Relaxed structures from a DFT study of interstitial Al at the 90° Shockley partial in Si (Fd-3m)

They can include metastable forms and reference structures, such as a clean host or a free molecule. Learned potentials proposed many of the starting structures, and made any amorphous part.

The defect in the dipole's cell (AlSi576, charge +2), relaxed in r2SCAN:
577
Lattice="18.8433 -18.9121 -0.0004 21.0148 18.9121 -0.0003 0 0 15.3992" pbc="T T T"
Si 16.478 -12.978 0.034
Si 23.09 -12.995 0.046
Si 18.691 -12.197 0.034
Si 25.263 -12.16 0.041
Si 11.941 -9.837 0.025
Si 7.478 -6.655 0.047
Si 9.707 -5.787 0.045
Si 30.782 3.403 0.04
Si 30.746 5.816 0.03
Si 32.975 6.678 0.036
Si 26.267 9.045 0.006
Si 21.792 9.842 0.001
Si 28.502 9.86 0.027
Si 15.172 12.172 0.017
Si 21.759 12.204 0.033
Si 17.353 12.992 0.023
Si 23.975 12.99 0.043
Si 21.017 -16.156 0.093
Si 16.594 -15.337 0.066
Si 9.693 -3.372 0.068
Si 31.828 -2.924 0.061
Si 5.071 -2.754 0.103
Si 38.019 -0.394 0.128
Si 35.797 0.422 0.142
Si 35.405 2.772 0.063
Si 8.652 2.895 0.131
Si 4.351 3.563 0.1
Si 17.259 15.343 0.063
Si 23.875 15.351 0.082
Si 19.437 16.153 0.074
Si 2.489 0.397 0.176
Si 4.744 -0.399 0.254
Si 31.512 -0.63 0.377
Si 9.089 0.617 0.534
Si 29.316 -0.636 1.375
Si 11.356 0.629 1.431
Si 15.732 -0.393 1.697
Si 19.866 -3.561 1.843
Si 26.432 -3.57 1.843
Si 13.144 -3.469 1.827
Si 28.657 -2.867 1.785
Si 22.096 -2.779 1.844
Si 15.441 -2.738 1.827
Si 22.364 -0.442 1.841
Si 17.991 0.396 1.769
Si 18.287 2.744 1.825
Si 11.778 2.91 1.787
Si 20.526 3.544 1.845
Si 13.991 3.601 1.806
Si 14.055 5.941 1.845
Si 15.305 -9.826 1.924
Si 21.951 -9.846 1.924
Si 28.524 -9.797 1.87
Si 17.532 -9.054 1.917
Si 24.149 -9.038 1.915
Si 30.73 -6.759 1.863
Si 17.55 -6.693 1.88
Si 24.165 -6.692 1.883
Si 32.922 -5.977 1.95
Si 19.778 -5.917 1.877
Si 26.375 -5.915 1.862
Si 13.088 -5.847 1.879
Si 24.684 0.309 1.905
Si 25.021 2.715 1.896
Si 27.346 3.501 1.87
Si 20.638 5.904 1.877
Si 27.389 5.908 1.909
Si 16.262 6.706 1.868
Si 22.873 6.689 1.893
Si 9.692 6.799 1.864
Si 16.283 9.052 1.902
Si 22.907 9.055 1.921
Si 11.902 9.83 1.868
Si 25.138 9.839 1.931
Si 18.482 9.851 1.915
Si 18.446 12.206 1.95
Si 17.71 -16.142 2.007
Si 19.909 -15.352 2.01
Si 13.13 -12.986 1.962
Si 19.795 -12.994 1.968
Si 15.35 -12.192 1.954
Si 21.994 -12.201 1.965
Si 10.832 -9.008 1.952
Si 10.832 -6.609 1.958
Si 6.323 -5.891 1.979
Si 32.866 -3.645 2.006
Si 6.247 -3.519 2.016
Si 35.01 -2.768 1.992
Si 8.467 -2.652 2.029
Si 32.05 2.705 1.967
Si 5.446 2.763 2.036
Si 34.253 3.561 1.979
Si 7.574 3.658 2.043
Si 7.513 5.989 1.972
Si 29.646 6.664 1.95
Si 29.628 9.058 1.951
Si 25.113 12.211 1.963
Si 20.646 12.997 1.962
Si 20.541 15.355 2.001
Si 22.74 16.146 2.014
Si 1.423 -0.405 2.098
Si 34.799 -0.403 2.079
Si 39.032 0.408 2.081
Al 27.228 0.861 2.071
Si 5.81 0.416 2.204
Si 32.601 0.384 2.158
Si 8.088 -0.316 2.393
Si 12.37 -0.305 3.424
Si 14.661 0.408 3.6
Si 29.378 0.374 3.576
Si 29.62 -3.685 3.749
Si 12.022 -2.646 3.745
Si 19.042 -0.403 3.707
Si 21.281 0.404 3.734
Si 14.999 2.752 3.724
Si 10.778 3.758 3.737
Si 18.632 -9.852 3.849
Si 25.228 -9.826 3.845
Si 20.844 -9.072 3.844
Si 14.191 -9.026 3.847
Si 27.428 -9.048 3.796
Si 14.203 -6.652 3.81
Si 20.854 -6.719 3.809
Si 27.423 -6.726 3.789
Si 29.634 -6.006 3.778
Si 16.452 -5.896 3.802
Si 23.063 -5.938 3.805
Si 23.12 -3.595 3.777
Si 16.539 -3.535 3.76
Si 25.332 -2.867 3.781
Si 18.795 -2.756 3.766
Si 21.606 2.748 3.769
Si 28.655 2.704 3.758
Si 17.222 3.539 3.752
Si 23.874 3.532 3.791
Si 17.328 5.897 3.789
Si 23.986 5.899 3.809
Si 10.783 6.063 3.778
Si 13 6.747 3.773
Si 19.545 6.694 3.804
Si 26.237 6.679 3.823
Si 13 9.07 3.79
Si 19.577 9.054 3.836
Si 15.2 9.839 3.831
Si 21.793 9.842 3.849
Si 21.017 -16.157 3.945
Si 16.577 -15.348 3.926
Si 16.465 -12.988 3.89
Si 23.089 -12.996 3.896
Si 18.679 -12.21 3.888
Si 25.263 -12.161 3.89
Si 11.959 -9.809 3.877
Si 7.48 -6.655 3.899
Si 9.709 -5.787 3.896
Si 9.695 -3.372 3.918
Si 31.748 -2.813 3.9
Si 35.381 2.766 3.932
Si 30.896 3.515 3.885
Si 4.352 3.563 3.95
Si 30.799 5.89 3.881
Si 33.015 6.721 3.887
Si 26.264 9.059 3.854
Si 28.503 9.859 3.88
Si 15.168 12.175 3.871
Si 21.761 12.204 3.882
Si 17.346 13.001 3.878
Si 23.976 12.99 3.893
Si 17.248 15.356 3.921
Si 23.876 15.351 3.933
Si 19.429 16.158 3.933
Si 5.073 -2.754 3.954
Si 25.739 -0.57 3.955
Si 37.966 -0.394 4.019
Si 2.492 0.398 4.03
Si 8.652 2.894 3.981
Si 31.536 -0.454 4.052
Si 4.746 -0.399 4.105
Si 35.712 0.409 4.059
Si 9.093 0.617 4.384
Si 27.946 -0.626 5.109
Si 11.36 0.628 5.28
Si 28.49 -2.877 5.604
Si 15.726 -0.395 5.554
Si 17.982 0.394 5.63
Si 11.78 2.91 5.636
Si 27.32 3.433 5.649
Si 28.521 -9.797 5.72
Si 30.728 -6.771 5.699
Si 17.547 -6.695 5.734
Si 24.119 -6.742 5.738
Si 26.325 -6.015 5.725
Si 13.083 -5.853 5.732
Si 19.776 -5.914 5.731
Si 26.341 -3.706 5.705
Si 19.865 -3.555 5.701
Si 13.142 -3.473 5.68
Si 22.092 -2.761 5.703
Si 15.438 -2.742 5.681
Si 22.298 -0.406 5.668
Si 24.512 0.392 5.693
Si 18.284 2.741 5.677
Si 24.986 2.716 5.692
Si 20.523 3.543 5.696
Si 13.994 3.6 5.656
Si 27.368 5.832 5.712
Si 14.056 5.94 5.694
Si 20.639 5.903 5.725
Si 16.264 6.704 5.717
Si 22.875 6.688 5.738
Si 9.691 6.799 5.714
Si 16.284 9.049 5.75
Si 11.902 9.822 5.71
Si 13.113 -12.999 5.823
Si 19.787 -13.004 5.82
Si 15.337 -12.202 5.813
Si 21.985 -12.218 5.816
Si 21.932 -9.868 5.776
Si 15.299 -9.833 5.779
Si 17.528 -9.058 5.771
Si 24.126 -9.074 5.769
Si 10.822 -9.021 5.805
Si 10.828 -6.618 5.81
Si 6.324 -5.89 5.829
Si 32.901 -5.944 5.78
Si 32.831 -3.599 5.823
Si 34.98 -2.752 5.846
Si 7.513 5.989 5.822
Si 29.619 6.633 5.797
Si 29.618 9.037 5.805
Si 22.907 9.054 5.769
Si 25.137 9.842 5.782
Si 18.483 9.85 5.763
Si 18.445 12.206 5.798
Si 25.113 12.213 5.814
Si 20.646 12.995 5.811
Si 17.706 -16.147 5.86
Si 19.904 -15.359 5.862
Si 6.249 -3.518 5.866
Si 8.469 -2.652 5.879
Si 1.424 -0.407 5.948
Si 39.034 0.406 5.936
Si 31.998 2.704 5.863
Si 5.446 2.763 5.886
Si 34.22 3.543 5.853
Si 7.575 3.658 5.893
Si 20.54 15.353 5.851
Si 22.74 16.143 5.865
Si 34.577 -0.409 5.977
Si 32.267 0.347 6.111
Si 5.813 0.416 6.054
Si 8.091 -0.315 6.243
Si 12.37 -0.305 7.277
Si 27.77 0.336 7.294
Si 29.594 -3.694 7.543
Si 14.66 0.408 7.456
Si 27.417 -6.753 7.647
Si 29.617 -6.013 7.593
Si 23.154 -3.558 7.632
Si 16.533 -3.543 7.615
Si 18.789 -2.759 7.623
Si 25.365 -2.774 7.611
Si 12.021 -2.647 7.596
Si 19.037 -0.405 7.573
Si 25.554 -0.412 7.604
Si 21.277 0.405 7.603
Si 28.37 2.642 7.603
Si 14.999 2.752 7.575
Si 21.612 2.751 7.617
Si 17.222 3.537 7.604
Si 23.884 3.535 7.622
Si 10.78 3.758 7.586
Si 17.33 5.894 7.638
Si 10.784 6.063 7.627
Si 13.002 6.747 7.622
Si 26.244 6.652 7.65
Si 13 9.07 7.636
Si 16.465 -12.99 7.742
Si 23.087 -13.001 7.748
Si 18.679 -12.208 7.739
Si 25.261 -12.168 7.743
Si 11.931 -9.85 7.729
Si 18.635 -9.848 7.702
Si 25.224 -9.836 7.698
Si 14.169 -9.05 7.699
Si 20.848 -9.063 7.696
Si 27.425 -9.067 7.655
Si 7.479 -6.659 7.748
Si 14.191 -6.669 7.662
Si 20.863 -6.705 7.663
Si 16.442 -5.906 7.654
Si 23.073 -5.912 7.658
Si 9.707 -5.789 7.747
Si 30.723 3.373 7.746
Si 30.72 5.792 7.737
Si 23.985 5.898 7.658
Si 19.546 6.693 7.653
Si 32.954 6.662 7.741
Si 26.268 9.04 7.693
Si 19.578 9.053 7.684
Si 15.197 9.849 7.669
Si 21.794 9.84 7.698
Si 28.501 9.855 7.729
Si 15.159 12.189 7.699
Si 21.761 12.202 7.731
Si 17.342 13.002 7.722
Si 23.976 12.989 7.744
Si 21.017 -16.16 7.795
Si 16.573 -15.35 7.778
Si 9.695 -3.374 7.769
Si 31.741 -2.864 7.765
Si 5.074 -2.755 7.803
Si 37.937 -0.399 7.846
Si 35.376 2.762 7.785
Si 8.654 2.895 7.83
Si 4.351 3.559 7.801
Si 23.877 15.35 7.783
Si 17.239 15.356 7.763
Si 19.421 16.155 7.777
Si 2.494 0.396 7.878
Si 35.669 0.4 7.881
Si 4.749 -0.4 7.954
Si 31.262 -0.588 8.113
Si 9.095 0.618 8.233
Si 28.992 -0.621 9.03
Si 11.36 0.63 9.131
Si 15.728 -0.395 9.412
Si 30.721 -6.76 9.532
Si 26.409 -3.598 9.529
Si 13.141 -3.475 9.531
Si 28.618 -2.893 9.475
Si 15.437 -2.742 9.533
Si 22.339 -0.397 9.529
Si 17.985 0.395 9.492
Si 24.572 0.407 9.546
Si 18.288 2.743 9.528
Si 11.781 2.911 9.487
Si 20.528 3.544 9.546
Si 27.264 3.485 9.54
Si 13.994 3.602 9.507
Si 14.057 5.941 9.544
Si 21.946 -9.852 9.625
Si 15.294 -9.839 9.627
Si 28.523 -9.805 9.575
Si 17.524 -9.059 9.621
Si 24.142 -9.048 9.617
Si 17.548 -6.696 9.585
Si 24.154 -6.705 9.583
Si 32.909 -5.975 9.632
Si 13.081 -5.855 9.582
Si 19.778 -5.91 9.583
Si 26.358 -5.935 9.561
Si 19.874 -3.551 9.553
Si 22.104 -2.75 9.555
Si 24.962 2.744 9.559
Si 20.64 5.903 9.576
Si 27.343 5.861 9.586
Si 16.265 6.706 9.563
Si 22.876 6.688 9.588
Si 9.693 6.793 9.567
Si 16.283 9.052 9.59
Si 22.908 9.052 9.619
Si 11.898 9.829 9.552
Si 18.483 9.849 9.611
Si 25.141 9.829 9.626
Si 18.444 12.205 9.642
Si 17.708 -16.146 9.706
Si 19.906 -15.355 9.71
Si 13.099 -13.015 9.668
Si 19.793 -12.998 9.669
Si 15.325 -12.21 9.659
Si 21.991 -12.206 9.666
Si 10.817 -9.026 9.655
Si 10.826 -6.622 9.659
Si 6.323 -5.893 9.678
Si 32.843 -3.645 9.673
Si 6.249 -3.521 9.715
Si 34.98 -2.762 9.692
Si 8.468 -2.653 9.728
Si 31.966 2.663 9.694
Si 5.449 2.761 9.735
Si 34.19 3.527 9.692
Si 7.576 3.657 9.743
Si 7.513 5.987 9.674
Si 29.601 6.628 9.652
Si 29.614 9.032 9.654
Si 25.115 12.203 9.661
Si 20.646 12.992 9.659
Si 20.539 15.351 9.695
Si 22.739 16.142 9.711
Si 1.416 -0.409 9.788
Si 34.613 -0.414 9.83
Si 39.02 0.403 9.765
Si 5.818 0.415 9.901
Si 32.327 0.318 9.967
Si 8.094 -0.316 10.091
Si 12.368 -0.305 11.128
Si 28.039 0.316 11.089
Si 14.658 0.41 11.309
Si 29.648 -3.737 11.417
Si 12.019 -2.647 11.445
Si 19.06 -0.403 11.428
Si 25.751 -0.407 11.379
Si 28.41 2.649 11.441
Si 15.001 2.754 11.426
Si 10.778 3.756 11.438
Si 18.641 -9.843 11.549
Si 25.228 -9.828 11.546
Si 20.855 -9.053 11.544
Si 14.171 -9.048 11.547
Si 27.424 -9.049 11.5
Si 14.194 -6.667 11.511
Si 20.879 -6.694 11.509
Si 27.422 -6.729 11.486
Si 29.639 -6.042 11.461
Si 16.445 -5.904 11.504
Si 23.093 -5.894 11.504
Si 16.538 -3.54 11.465
Si 23.192 -3.538 11.474
Si 18.797 -2.755 11.473
Si 25.414 -2.748 11.453
Si 21.309 0.405 11.461
Si 21.608 2.754 11.476
Si 17.226 3.541 11.456
Si 23.869 3.545 11.486
Si 17.33 5.899 11.489
Si 23.979 5.905 11.519
Si 10.784 6.06 11.48
Si 19.55 6.691 11.506
Si 26.233 6.668 11.52
Si 12.999 6.752 11.47
Si 12.997 9.076 11.483
Si 19.578 9.051 11.534
Si 15.202 9.833 11.52
Si 15.17 12.165 11.549
Si 21.022 -16.157 11.64
Si 16.572 -15.348 11.621
Si 16.466 -12.988 11.587
Si 23.091 -12.997 11.596
Si 18.681 -12.204 11.586
Si 25.264 -12.162 11.591
Si 11.934 -9.847 11.577
Si 7.478 -6.659 11.598
Si 9.706 -5.79 11.595
Si 9.694 -3.375 11.618
Si 31.789 -2.899 11.624
Si 35.374 2.759 11.623
Si 30.741 3.383 11.59
Si 4.355 3.563 11.648
Si 30.73 5.798 11.583
Si 32.959 6.667 11.588
Si 26.263 9.049 11.555
Si 21.797 9.833 11.551
Si 28.499 9.855 11.579
Si 21.762 12.197 11.581
Si 17.346 12.997 11.57
Si 23.977 12.983 11.59
Si 23.877 15.346 11.628
Si 17.247 15.35 11.607
Si 19.427 16.154 11.623
Si 5.073 -2.756 11.65
Si 37.961 -0.398 11.695
Si 2.499 0.398 11.714
Si 35.705 0.402 11.725
Si 8.652 2.894 11.681
Si 4.75 -0.4 11.796
Si 31.366 -0.615 11.968
Si 9.09 0.617 12.084
Si 29.123 -0.617 12.916
Si 11.355 0.629 12.981
Si 28.657 -2.883 13.324
Si 15.733 -0.394 13.26
Si 17.993 0.395 13.34
Si 11.78 2.909 13.337
Si 28.522 -9.796 13.421
Si 30.735 -6.775 13.4
Si 17.557 -6.69 13.432
Si 24.166 -6.693 13.431
Si 13.081 -5.853 13.43
Si 19.79 -5.903 13.429
Si 26.372 -5.919 13.411
Si 26.44 -3.578 13.379
Si 13.14 -3.473 13.378
Si 19.893 -3.544 13.397
Si 15.436 -2.74 13.38
Si 22.131 -2.743 13.396
Si 22.43 -0.396 13.363
Si 24.705 0.4 13.352
Si 18.29 2.744 13.383
Si 24.988 2.743 13.402
Si 20.531 3.541 13.407
Si 27.287 3.472 13.384
Si 13.992 3.606 13.355
Si 14.054 5.947 13.393
Si 20.641 5.901 13.434
Si 27.358 5.854 13.438
Si 16.263 6.707 13.416
Si 9.69 6.799 13.415
Si 16.283 9.052 13.447
Si 11.903 9.819 13.412
Si 17.718 -16.142 13.547
Si 13.11 -13.007 13.514
Si 19.799 -12.993 13.515
Si 15.335 -12.203 13.506
Si 21.996 -12.2 13.513
Si 15.301 -9.833 13.475
Si 21.953 -9.845 13.472
Si 17.532 -9.053 13.468
Si 10.82 -9.023 13.503
Si 24.148 -9.038 13.465
Si 10.827 -6.62 13.508
Si 32.927 -5.999 13.483
Si 6.321 -5.891 13.527
Si 32.886 -3.675 13.522
Si 35.009 -2.766 13.544
Si 31.988 2.669 13.535
Si 34.209 3.535 13.537
Si 7.513 5.988 13.523
Si 29.612 6.632 13.498
Si 22.88 6.678 13.456
Si 22.909 9.046 13.479
Si 29.617 9.036 13.503
Si 18.483 9.848 13.46
Si 25.138 9.835 13.484
Si 18.447 12.202 13.491
Si 25.112 12.209 13.515
Si 20.647 12.992 13.507
Si 20.542 15.349 13.542
Si 19.914 -15.349 13.555
Si 6.246 -3.519 13.565
Si 8.466 -2.652 13.578
Si 1.44 -0.407 13.629
Si 39.061 0.411 13.6
Si 5.446 2.762 13.585
Si 7.574 3.657 13.592
Si 22.742 16.141 13.558
Si 34.675 -0.413 13.678
Si 32.406 0.33 13.8
Si 5.808 0.415 13.752
Si 8.087 -0.316 13.942
Si 12.365 -0.305 14.974
Si 28.123 0.308 14.987
Si 14.654 0.411 15.151
Si 27.426 -9.045 15.349
Si 27.427 -6.723 15.337
Si 29.644 -6.033 15.318
Si 16.448 -5.901 15.349
Si 29.665 -3.723 15.275
Si 16.54 -3.538 15.308
Si 23.194 -3.536 15.323
Si 18.799 -2.756 15.313
Si 25.423 -2.753 15.307
Si 12.019 -2.646 15.294
Si 19.085 -0.405 15.266
Si 25.796 -0.41 15.277
Si 21.352 0.393 15.289
Si 21.625 2.741 15.331
Si 28.446 2.668 15.304
Si 14.996 2.755 15.273
Si 17.219 3.542 15.304
Si 23.9 3.504 15.35
Si 10.778 3.758 15.286
Si 17.327 5.9 15.339
Si 10.784 6.063 15.327
Si 13 6.751 15.324
Si 12.999 9.074 15.343
Si 18.646 -9.837 15.397
Si 25.23 -9.826 15.394
Si 14.178 -9.042 15.395
Si 20.86 -9.05 15.392
Si 14.197 -6.662 15.358
Si 20.883 -6.692 15.358
Si 23.099 -5.892 15.352
Si 23.995 5.879 15.383
Si 19.543 6.696 15.355
Si 26.247 6.659 15.372
Si 19.576 9.056 15.386
Si 15.202 9.837 15.379
